We ran r2SCAN+SOC on holes in the valence band of half-Heusler HfIrSb and found that its S at carrier concentration 1e+18 cm⁻³ and T = 300 K is 489 uV/K, its S at carrier concentration 1e+19 cm⁻³ and T = 300 K is 294 uV/K, its S at carrier concentration 1e+20 cm⁻³ and T = 300 K is 125 uV/K and its S at carrier concentration 1e+21 cm⁻³ and T = 300 K is 43 uV/K.
When holes in the valence band of monoclinic AuAlTe [C2/m] is calculated with HSE06+SOC, the S at carrier concentration 1e+18 cm⁻³ and T = 300 K is -9 uV/K, the S at carrier concentration 1e+19 cm⁻³ and T = 300 K is -8 uV/K, the S at carrier concentration 1e+20 cm⁻³ and T = 300 K is -4 uV/K and the S at carrier concentration 1e+21 cm⁻³ and T = 300 K is 19 uV/K.
We ran HSE06+SOC on electron transport in rock-salt hafnium carbide [Fm-3m] and found that its S at carrier concentration 1e+18 cm⁻³ and T = 300 K is -10 uV/K, its S at carrier concentration 1e+19 cm⁻³ and T = 300 K is -10 uV/K, its S at carrier concentration 1e+20 cm⁻³ and T = 300 K is -10 uV/K and its S at carrier concentration 1e+21 cm⁻³ and T = 300 K is -8 uV/K.
When electron transport in trigonal LaRhTeO6 [P-31c] is calculated with r2SCAN+SOC, the S at carrier concentration 1e+18 cm⁻³ and T = 300 K is -750 uV/K, the S at carrier concentration 1e+19 cm⁻³ and T = 300 K is -552 uV/K, the S at carrier concentration 1e+20 cm⁻³ and T = 300 K is -353 uV/K and the S at carrier concentration 1e+21 cm⁻³ and T = 300 K is -153 uV/K.
When holes in Ga3AlO6 [P-1] is calculated with HSE06+SOC, the S at carrier concentration 1e+18 cm⁻³ and T = 300 K is 738 uV/K, the S at carrier concentration 1e+19 cm⁻³ and T = 300 K is 539 uV/K, the S at carrier concentration 1e+20 cm⁻³ and T = 300 K is 342 uV/K and the S at carrier concentration 1e+21 cm⁻³ and T = 300 K is 150 uV/K.
When holes in Bi2SeS2 [Immm] is calculated with r2SCAN+SOC (remark: The undoped crystal's own electrons and holes change the coefficient by 10 μV/K or more up to 10¹⁹ per cm³ at 600 K and up to 10²⁰ at 900 K, and the second set's often at heavier doping and lower temperature too. Those values, of which some even have their sign reversed, hang on the gap, and on giving electrons and holes the same relaxation time. r2SCAN usually makes a gap too narrow. HSE06 gives these bands a gap of 0.41 eV), the S at carrier concentration 1e+18 cm⁻³ and T = 300 K is 446 uV/K, the S at carrier concentration 1e+19 cm⁻³ and T = 300 K is 260 uV/K, the S at carrier concentration 1e+20 cm⁻³ and T = 300 K is 119 uV/K and the S at carrier concentration 1e+21 cm⁻³ and T = 300 K is 43 uV/K.
When holes in the valence band of rhombohedral HfSnO3 [R-3] is calculated with HSE06+SOC, the S at carrier concentration 1e+18 cm⁻³ and T = 300 K is 410 uV/K, the S at carrier concentration 1e+19 cm⁻³ and T = 300 K is 219 uV/K and the S at carrier concentration 1e+20 cm⁻³ and T = 300 K is 72 uV/K.
We ran HSE06+SOC on holes in the valence band of triclinic Y4Al4O11 [P1] and found that its S at carrier concentration 1e+18 cm⁻³ and T = 300 K is 569 uV/K, its S at carrier concentration 1e+19 cm⁻³ and T = 300 K is 371 uV/K, its S at carrier concentration 1e+20 cm⁻³ and T = 300 K is 176 uV/K and its S at carrier concentration 1e+21 cm⁻³ and T = 300 K is 30 uV/K.
When holes in the valence band of tetragonal ordered ZnTe0.5Se0.5 [P-4m2] is calculated with r2SCAN+SOC, the S at carrier concentration 1e+18 cm⁻³ and T = 300 K is 390 uV/K, the S at carrier concentration 1e+19 cm⁻³ and T = 300 K is 216 uV/K, the S at carrier concentration 1e+20 cm⁻³ and T = 300 K is 108 uV/K and the S at carrier concentration 1e+21 cm⁻³ and T = 300 K is 35 uV/K.
We ran HSE06+SOC on electron transport in orthorhombic Al2HfO5 [Cmcm] and found that its S at carrier concentration 1e+18 cm⁻³ and T = 300 K is -390 uV/K, its S at carrier concentration 1e+19 cm⁻³ and T = 300 K is -203 uV/K, its S at carrier concentration 1e+20 cm⁻³ and T = 300 K is -100 uV/K and its S at carrier concentration 1e+21 cm⁻³ and T = 300 K is -55 uV/K.
When holes in the valence band of monoclinic SnTa2O6 [C2/m] is calculated with r2SCAN+SOC, the S at carrier concentration 1e+18 cm⁻³ and T = 300 K is 661 uV/K, the S at carrier concentration 1e+19 cm⁻³ and T = 300 K is 463 uV/K, the S at carrier concentration 1e+20 cm⁻³ and T = 300 K is 269 uV/K and the S at carrier concentration 1e+21 cm⁻³ and T = 300 K is 101 uV/K.
When holes in elpasolite Cs2NaScF6 [Fm-3m] is calculated with HSE06+SOC (remark: The holes are so heavy that they may hop rather than move in bands, which the calculation assumes), the S at carrier concentration 1e+18 cm⁻³ and T = 300 K is 796 uV/K, the S at carrier concentration 1e+19 cm⁻³ and T = 300 K is 598 uV/K, the S at carrier concentration 1e+20 cm⁻³ and T = 300 K is 399 uV/K and the S at carrier concentration 1e+21 cm⁻³ and T = 300 K is 201 uV/K.
When electrons in Li5NbO5 [C2/m] is calculated with HSE06+SOC, the S at carrier concentration 1e+18 cm⁻³ and T = 300 K is -609 uV/K, the S at carrier concentration 1e+19 cm⁻³ and T = 300 K is -413 uV/K, the S at carrier concentration 1e+20 cm⁻³ and T = 300 K is -231 uV/K and the S at carrier concentration 1e+21 cm⁻³ and T = 300 K is -88 uV/K.
When holes in the valence band of monoclinic Be2Si2As3P [C2] is calculated with r2SCAN+SOC, the S at carrier concentration 1e+18 cm⁻³ and T = 300 K is 456 uV/K, the S at carrier concentration 1e+19 cm⁻³ and T = 300 K is 268 uV/K, the S at carrier concentration 1e+20 cm⁻³ and T = 300 K is 121 uV/K and the S at carrier concentration 1e+21 cm⁻³ and T = 300 K is 42 uV/K.
When electron transport in monoclinic Ba2Mg3F10 [C2/m] is calculated with r2SCAN+SOC, the S at carrier concentration 1e+18 cm⁻³ and T = 300 K is -409 uV/K, the S at carrier concentration 1e+19 cm⁻³ and T = 300 K is -218 uV/K and the S at carrier concentration 1e+20 cm⁻³ and T = 300 K is -71 uV/K.
When holes in AgVF6 [P42/mcm] is calculated with r2SCAN+SOC (remark: The undoped crystal's own electrons and holes change the coefficient by 10 μV/K or more up to 10¹⁹ per cm³ at 900 K, and the second set's often at heavier doping and lower temperature too. Those values hang on the gap, and on giving electrons and holes the same relaxation time. r2SCAN usually makes a gap too narrow. HSE06 gives these bands a gap of 2.40 eV; The holes are so heavy that they may hop rather than move in bands, which the calculation assumes), the S at carrier concentration 1e+18 cm⁻³ and T = 300 K is 738 uV/K, the S at carrier concentration 1e+19 cm⁻³ and T = 300 K is 540 uV/K, the S at carrier concentration 1e+20 cm⁻³ and T = 300 K is 345 uV/K and the S at carrier concentration 1e+21 cm⁻³ and T = 300 K is 163 uV/K.
We ran r2SCAN+SOC on holes in the valence band of orthorhombic SbSe [Imm2] (remark: The undoped crystal's own electrons and holes change the coefficient by 10 μV/K or more up to 10²⁰ per cm³ at 300 K, up to 10²⁰ at 600 K and up to 10²⁰ at 900 K, and the second set's often at heavier doping and lower temperature too. Those values, of which some even have their sign reversed, hang on the overlap, and on giving electrons and holes the same relaxation time. r2SCAN can close a real gap. HSE06 gives these bands a gap of 0.02 eV) and found that its S at carrier concentration 1e+18 cm⁻³ and T = 300 K is 41 uV/K, its S at carrier concentration 1e+19 cm⁻³ and T = 300 K is 70 uV/K, its S at carrier concentration 1e+20 cm⁻³ and T = 300 K is 110 uV/K and its S at carrier concentration 1e+21 cm⁻³ and T = 300 K is 43 uV/K.
We ran HSE06+SOC on holes in the valence band of luzonite (Cu3AsS4) and found that its S at carrier concentration 1e+18 cm⁻³ and T = 300 K is 578 uV/K, its S at carrier concentration 1e+19 cm⁻³ and T = 300 K is 381 uV/K, its S at carrier concentration 1e+20 cm⁻³ and T = 300 K is 196 uV/K and its S at carrier concentration 1e+21 cm⁻³ and T = 300 K is 62 uV/K.
We ran HSE06+SOC on electron transport in triclinic GeAs2O7 [P-1] and found that its S at carrier concentration 1e+18 cm⁻³ and T = 300 K is -387 uV/K, its S at carrier concentration 1e+19 cm⁻³ and T = 300 K is -198 uV/K and its S at carrier concentration 1e+20 cm⁻³ and T = 300 K is -61 uV/K.
When holes in the valence band of trigonal K2SnAs2S6 [P-3] is calculated with r2SCAN+SOC, the S at carrier concentration 1e+18 cm⁻³ and T = 300 K is 710 uV/K, the S at carrier concentration 1e+19 cm⁻³ and T = 300 K is 512 uV/K, the S at carrier concentration 1e+20 cm⁻³ and T = 300 K is 314 uV/K and the S at carrier concentration 1e+21 cm⁻³ and T = 300 K is 123 uV/K.
When electrons in Hg2CdZnS4 [I-42m] is calculated with r2SCAN+SOC (remark: The undoped crystal's own electrons and holes change the coefficient by 10 μV/K or more up to 10¹⁸ per cm³ at 900 K, and the second set's often at heavier doping and lower temperature too. Those values hang on the gap, and on giving electrons and holes the same relaxation time. r2SCAN usually makes a gap too narrow. HSE06 gives these bands a gap of 1.38 eV), the S at carrier concentration 1e+18 cm⁻³ and T = 300 K is -205 uV/K, the S at carrier concentration 1e+19 cm⁻³ and T = 300 K is -69 uV/K and the S at carrier concentration 1e+20 cm⁻³ and T = 300 K is -22 uV/K.
When electrons in C2H2N8O3Pb [C2/c] is calculated with HSE06+SOC, the S at carrier concentration 1e+18 cm⁻³ and T = 300 K is -643 uV/K, the S at carrier concentration 1e+19 cm⁻³ and T = 300 K is -446 uV/K, the S at carrier concentration 1e+20 cm⁻³ and T = 300 K is -251 uV/K and the S at carrier concentration 1e+21 cm⁻³ and T = 300 K is -81 uV/K.
We ran r2SCAN+SOC on electron transport in orthorhombic SrLaGa3O7 [Cmm2] and found that its S at carrier concentration 1e+18 cm⁻³ and T = 300 K is -376 uV/K, its S at carrier concentration 1e+19 cm⁻³ and T = 300 K is -188 uV/K and its S at carrier concentration 1e+20 cm⁻³ and T = 300 K is -56 uV/K.
When electron transport in rhombohedral ZnAlSbTe [R3m] is calculated with r2SCAN+SOC, the S at carrier concentration 1e+18 cm⁻³ and T = 300 K is -260 uV/K, the S at carrier concentration 1e+19 cm⁻³ and T = 300 K is -111 uV/K, the S at carrier concentration 1e+20 cm⁻³ and T = 300 K is -119 uV/K and the S at carrier concentration 1e+21 cm⁻³ and T = 300 K is -57 uV/K.